Computed values

We ran RPBE//rev-vdW-DF2 on the reaction Ru(C6H6)(chd)* + O* → Ru(C6H6)* + cyclo[CH(O)CH2CH2CHCHCH]* on Ru(0001) precovered with 7.5 O per nm² (1.59 nm² cell, chd: 1,3-cyclohexadiene) (remark: only an estimate, as no saddle converged) and found that its activation barrier from the separately adsorbed reactants is 5.18 eV.
When the elementary step cyclo[CCH(O)CHCHCHCH2]* + O* -> cyclo[CCH(O)CHCHCHCH]* + OH* on the Rh(211) surface is calculated with RPBE//rev-vdW-DF2, the activation barrier from the separately adsorbed reactants is 1.52 eV.
We ran optB88-vdW//rev-vdW-DF2 on the reaction acac* + CH3CH2OH* → Hacac* + CH3CH2O* on Mo(110) (Hacac: acetylacetone (enol), acac: acetylacetonate) (remark: the same calculation in rev-vdW-DF2 missed its lab check; a lower minimum lies just before the saddle) and found that its activation barrier from the separately adsorbed reactants is 0.16 eV.
We ran rev-vdW-DF2 on the reaction IrCl3* + Al* → IrCl2* + AlCl* on Ir(111) (remark: this method missed its lab check; a lower minimum lies just before the saddle; the top lies below the separated reactants or products) and found that its activation barrier from the separately adsorbed reactants is -0.39 eV.
When the step in which adsorbed CH3N(C)CH2CNCH and adsorbed O react to give adsorbed CH3N(C)CH2CNC and adsorbed OH on Ni(111) is calculated with RPBE//rev-vdW-DF2, the activation barrier from the separately adsorbed reactants is 1.35 eV.
We ran RPBE//rev-vdW-DF2 on the elementary step AlH(CH3)2Br* + TaBr4* → Ta(CH3)Br4* + AlH(CH3)Br* on Al-terminated Al3Ta(110) (remark: a lower path, on which other bonds change too, may exist; only an estimate, as no saddle converged) and found that its activation barrier from the separately adsorbed reactants is 2.71 eV.
We ran optB88-vdW//rev-vdW-DF2 on the reaction TiCp(NH)* + H* → Ti(NH)* + CpH* on N/Ti-terminated TiN(100) (remark: the same calculation in rev-vdW-DF2 missed its lab check; only an estimate, as no saddle converged) and found that its activation barrier from the separately adsorbed reactants is 2.31 eV.